DFT results

[ωB97M-V//r²SCAN+rVV10 with a CCSD(T) cluster correction] mono-H-terminated Si(111), one H per top-layer Si, etch step (*Si)SiF3 + H2O(g) → *SiH + SiF3(OH)(g) (H2O breaking the last Si-Si back bond), in-plane supercell area: 1.15 nm2 (remark: r2SCAN+rVV10 missed its lab check on barriers): activation energy from the adsorbed state = 1.75 eV, energy of the transition state relative to the isolated reactants = 1.56 eV, ETS − E_products(ads) = 2.69 eV, overall barrier including desorption (largest rise from any state to a later one) = 1.75 eV
[HSE06-D3(BJ)//r²SCAN+rVV10] methyl-functionalized amorphous SiO₂ (model of SiOCH) with 2.8 Si-CH₃/nm² and 1.4 OH/nm², reaction O-H* + Si3H8 → O-SiH(SiH3)2* + H2, 1.45 nm² periodic slab model (remark: r2SCAN+rVV10 missed its lab check on barriers; one patch of a glass that a learned potential made; the slab may have a lower form): activation barrier from the adsorbed state = 1.66 eV, apparent barrier (transition state vs. separated reactants) = 0.99 eV
[RPBE//r²SCAN+rVV10] Si0.5Ge0.5(100)-(2×1), with one H on each dimer atom, etch step (*Ge)2(*GeH)Si(OH) + H2O(g) → (*Ge)2Si(OH)2 + *GeH2 (H2O breaking the Si-Ge dimer bond), at the Si that starts bonded to O at 1.66, Ge at 2.39, Ge at 2.39 and Ge at 2.46 Å, whose 2.46 Å bond breaks, 1.22 nm² cell (remark: r2SCAN+rVV10 missed its lab check on barriers; one random arrangement of the alloy): activation energy from the adsorbed state = 1.44 eV, E(TS) − E(separated reactants) = 1.26 eV, reverse barrier = 1.58 eV
[r²SCAN+rVV10] β-Si₃N₄(0001) with OH and NH coverages of 6.0 and 6.0 nm⁻², etch step (*N)2(*NH)Si(OH) + HF(g) → (*N)2SiF(OH)···*NH2 (HF adding across the Si-N back bond (to *NH)), lateral cell size: 1.50 nm² (remark: this method missed its lab check on barriers; the surface is metastable, as it has a lower form): activation energy from the adsorbed state = 1.07 eV, E(TS) − E(separated reactants) = 0.48 eV, reverse activation energy from an intermediate = 0.17 eV